| crystal | system | theory | remark | result |
|---|---|---|---|---|
| a shorted capacitor of wurtzite Al0.67Sc0.33N (0001) between Pt(111) electrodes | 8 cation planes thick, ordered alloy with zigzag chains of the rarer cation, fcc Pt strained to fit the film, abrupt single-domain model, polarized from bottom to top, with one added H atom in the bottom electrode, one per 55 Å², neutral cell | PBEsol with a finer k-mesh on r2SCAN+rVV10 geometries | not checked against measurements | formation energy of the added H (relative to H2 at 0 K, uncorrected) 0.18 eV |
| ferroelectric Pca2_1 Hf0.5Zr0.5O2(001) film sandwiched between Mo(110) electrodes under short-circuit conditions | 8 cation planes thick, ordered alloy, bcc Mo strained to fit the film, abrupt single-domain model, polarization counted from cubic fluorite, polarized from bottom to top, with one added H atom in the top electrode, one per 79 Å², neutral cell | r2SCAN+rVV10 | not checked against measurements | formation energy of the added H (relative to H2 at 0 K, uncorrected) 0.33 eV; number of electrons that the defect gives the bottom electrode's own atoms (Bader) -0.02; number of electrons that the defect gives the top electrode's own atoms (Bader) -0.53; Bader charge of the added H -0.48 e; depth of the added H past the electrode's first metal plane 1.53 Å |
| ferroelectric Pca2_1 Hf0.5Zr0.5O2(001) film sandwiched between W(110) electrodes under short-circuit conditions | 8 cation planes thick, ordered alloy, bcc W strained to fit the film, abrupt single-domain model, polarization counted from cubic fluorite, polarized from bottom to top, with one added H atom in the bottom electrode, one per 79 Å², neutral cell | LDA on r2SCAN+rVV10 geometries | not checked against measurements | formation energy of the added H (relative to H2 at 0 K, uncorrected) 0.25 eV |